According to r2SCAN+SOC, holes in PbZrO3 (Pba2) has a thermopower at 300 K for a doping level of 1e+18 cm⁻³ of 576 μV K⁻¹, a thermopower at 300 K for a doping level of 1e+19 cm⁻³ of 380 μV K⁻¹, a thermopower at 300 K for a doping level of 1e+20 cm⁻³ of 193 μV K⁻¹ and a thermopower at 300 K for a doping level of 1e+21 cm⁻³ of 54 μV K⁻¹.
At the DFT (r2SCAN) level, lanthanum niobate (P2/c) (absolute temperature 300 K) shows a median mean free path (MFP) of heat-conducting phonons of 23 nm, a median group velocity vg of the heat carriers of 3.0 km/s and a median lifetime of heat-carrying phonons of 7.0 ps.
At the DFT (r2SCAN) level, SrAlH5 (Pbcm) (absolute temperature 300 K) shows a κL along a of 3.2 W/(m·K), a κph ∥ b of 4.8 W/(m·K) and a κL along c of 5.9 W/(m·K).
In experiments on ZrRhSi (Pnma), the superconducting temperature is 10.5 K (Co2P type). According to DFT (r2SCAN), ZrRhSi (Pnma) has an Eliashberg coupling constant λ of 0.58, a relative contribution of the three lowest phonon branches to λ of 20 %, a superconducting transition temperature of 2.7 K, a superconducting Tc from anisotropic theory of 2.9 K, a Tc^McMillan of 3.0 K and a critical temperature Tc estimated with the Allen–Dynes equation of 3.1 K.
At the DFT (r2SCAN) level, ScIn3S6 (R3) (at 300 K) shows a κL along a of 2.6 W/(m·K), a κph ∥ b of 2.6 W/(m·K) and a κL along c of 3.1 W/(m·K).
At the DFT (r2SCAN) level, chalcopyrite AgAlS2 (I-42d) shows a specific heat (300 K) of 0.443 J g⁻¹ K⁻¹.
According to DFT (r2SCAN), ErPtSn (P-62m) has a resistivity ρa at T = 300 K of 44 μΩ cm and a ρc(300 K) of 18 μΩ cm.
According to DFT (r2SCAN), HoTl (Pm-3m) (remark: without LO-TO splitting) has a maximum zone-center phonon frequency (no LO-TO splitting) of 82 cm^-1.
At the r2SCAN+rVV10 level, tiemannite (mercury selenide) (remark: may be too low, without LO-TO splitting) shows a largest phonon frequency in the Brillouin zone of 181 cm^-1.
According to DFT (r2SCAN), cubic double perovskite Ba2ScTaO6 has an energy above the hull (EAH) of 0.0 meV per atom, a cohesion energy of 6.81 eV atom⁻¹, a ρ_calc of 7.09 g/cm^3 and a spin-orbit-corrected formation energy per atom of -3.500 eV atom⁻¹.
At the HSE06+SOC level, mobile electrons in lead antimonate (Ima2) shows a thermopower at 300 K for a doping level of 1e+18 cm⁻³ of -492 μV K⁻¹, a thermopower at 300 K for a doping level of 1e+19 cm⁻³ of -299 μV K⁻¹, a thermopower at 300 K for a doping level of 1e+20 cm⁻³ of -135 μV K⁻¹ and a thermopower at 300 K for a doping level of 1e+21 cm⁻³ of -37 μV K⁻¹.
According to r2SCAN+SOC, mobile electrons in L12 scandium trialuminide (remark: The undoped crystal's own electrons and holes change the coefficient by 10 μV/K or more up to 10²⁰ per cm³ at 300 K, up to 10²¹ at 600 K and up to 10²¹ at 900 K, and the second set's often at heavier doping and lower temperature too. Those values, of which some even have their sign reversed, hang on the overlap, and on giving electrons and holes the same relaxation time. r2SCAN can close a real gap. HSE06 gives these bands no gap) has a thermopower at 300 K for a doping level of 1e+18 cm⁻³ of 1 μV K⁻¹, a thermopower at 300 K for a doping level of 1e+19 cm⁻³ of 1 μV K⁻¹, a thermopower at 300 K for a doping level of 1e+20 cm⁻³ of 1 μV K⁻¹ and a thermopower at 300 K for a doping level of 1e+21 cm⁻³ of 1 μV K⁻¹.
At the DFT (r2SCAN) level, W2MoSe6 (P3m1) shows a NLO coefficient d_powder of 1.41 pm/V, a maximum second-order NLO coefficient d for co-polarized fundamental and SH waves of 2.10 pm/V and a Miller's delta of 0.001 pm/V.
According to r2SCAN+U and HSE06, ZnCoF6 (R-3) has an electronic dielectric constant of 3.07, an ε0 − ε∞ of 3.42, a refr. index of 1.75, a birefringence δ of 0.032, a sub-gap reflectivity R of 0.075 and an electronic polarizability volume of 8.76 Å³ per formula unit.
According to r2SCAN+SOC, mobile electrons in AuSn2As3 (Cc) (remark: The undoped crystal's own electrons and holes change the coefficient by 10 μV/K or more up to 10²⁰ per cm³ at 300 K, up to 10²⁰ at 600 K and up to 10²⁰ at 900 K, and the second set's often at heavier doping and lower temperature too. Those values hang on the overlap, and on giving electrons and holes the same relaxation time. r2SCAN can close a real gap. HSE06 gives these bands no gap) has a thermopower at 900 K for a doping level of 1e+18 cm⁻³ of -36 μV K⁻¹, a thermopower at 900 K for a doping level of 1e+19 cm⁻³ of -38 μV K⁻¹, a thermopower at 900 K for a doping level of 1e+20 cm⁻³ of -51 μV K⁻¹ and a thermopower at 900 K for a doping level of 1e+21 cm⁻³ of -68 μV K⁻¹.
At the DFT (r2SCAN) level, SrNb2O4 (Pbcm) shows a low-frequency dielectric constant of 12.